Q: What does r2SCAN meta-GGA give for O4 Sc3 in Pm3̄m, No. 221?
A: The ρ is 4.11 g/cm³, the energy above the convex hull of competing phases is 210 meV atom⁻¹, the cohesive energy is 6.81 eV atom⁻¹ and the DOS at the Fermi level is 0.19 per eV per atom.

Task: estimate the r2SCAN+rVV10 result for In4 Pd1 Pt3 in R3, No. 146.
Answer: ρ 13.51 g/cm³, energy above the convex hull of competing phases 41 meV atom⁻¹, cohesive energy 4.73 eV atom⁻¹ and DOS at the Fermi level 0.271 per eV per atom

Task: estimate the r2SCAN+rVV10 result for As2 Bi17 in C2/m, No. 12.
Answer: ρ 9.66 g/cm³, energy above the convex hull of competing phases 58 meV atom⁻¹, cohesive energy 2.55 eV atom⁻¹ and DOS at the Fermi level 0.41 per eV per atom

Task: estimate the r2SCAN meta-GGA result for MnCd2 in Immm.
Answer: ρ 8.06 g/cm³, energy above the convex hull of competing phases 88 meV atom⁻¹, cohesive energy 1.70 eV atom⁻¹ and DOS at the Fermi level 0.39 per eV per atom

Task: estimate the r2SCAN+rVV10 result for Ba3 Ge1 O4 in Pmn2₁, No. 31.
Answer: ρ 5.75 g/cm³, energy above the convex hull of competing phases 134 meV atom⁻¹ and cohesive energy 5.29 eV atom⁻¹

Q: What does r2SCAN meta-GGA give for C1 F1 Y1 in C2/m, No. 12?
A: The ρ is 4.70 g/cm³, the energy above the convex hull of competing phases is 51 meV atom⁻¹, the cohesive energy is 6.42 eV atom⁻¹ and the DOS at the Fermi level is 0.18 per eV per atom.

Task: estimate the r2SCAN meta-GGA result for Lu1 Sc6 Se8 in P6₃mc, No. 186.
Answer: ρ 5.43 g/cm³, cohesive energy 5.17 eV atom⁻¹ and DOS at the Fermi level 0.329 per eV per atom

Task: estimate the r2SCAN+rVV10 result for F6 N1 O1 Sb1 in P1̄, No. 2.
Answer: ρ 3.67 g/cm³, energy above the convex hull of competing phases -64 meV atom⁻¹ and cohesive energy 3.68 eV atom⁻¹